{"compound": "ZnRu6V5", "space_group": "No. 65", "system": "(010)-oriented surface, film thickness 6.3 Å", "method": "SG4", "N(E) within ~0.2 eV of E_F [states/eV per atom]": 1.190}
{"compound": "SnAgBa", "space_group": "No. 129", "system": "(100)-oriented surface, film thickness 9.7 Å", "method": "BEEF-vdW", "N(E) within ~0.2 eV of E_F [states/eV per atom]": 0.763}
{"compound": "YRhAl4Ge2", "space_group": "R-3m", "system": "(11-20) surface, 6.1 Å film", "method": "optB88-vdW", "N(E) within ~0.2 eV of E_F [states/eV per atom]": 0.430}
{"compound": "Pd2AsSe", "space_group": "No. 14", "system": "(001)-oriented surface, film thickness 14.2 Å", "method": "r2SCAN", "N(E) within ~0.2 eV of E_F [states/eV per atom]": 0.472}
{"compound": "Nb6Mo5Ge", "space_group": "Immm", "system": "(001) surface, 13.5 Å film", "method": "r2SCAN", "N(E) within ~0.2 eV of E_F [states/eV per atom]": 0.763}
{"compound": "Nb2Pt", "space_group": "I4/mcm", "method": "r2SCAN+D3(BJ)-ATM+SOC", "N(E) within ~0.2 eV of E_F [states/eV per atom]": 0.857}
{"compound": "AgPd5", "space_group": "No. 123", "method": "HISS", "N(E) within ~0.2 eV of E_F [states/eV per atom]": 0.921}
{"compound": "ScYMg", "space_group": "No. 129", "system": "(100)-oriented surface, film thickness 5.0 Å", "method": "optB88-vdW", "N(E) within ~0.2 eV of E_F [states/eV per atom]": 1.817}